| Crystal | Theory | Result |
|---|---|---|
| film of tetragonal PbTiO₃(100) on orthorhombic SrHfO₃(010) | r²SCAN+rVV10 | W_sep 3.07 J m⁻²; shortest film–substrate distance 1.91 angstrom; interfacial dipole 2.01 eV |
| bilayer with MoTeS on top of PtSe₂ | HSE06 with r²SCAN's spin-orbit shift | calculated bandgap of PtSe₂ 1.74 eV; calculated bandgap of MoTeS 1.49 eV |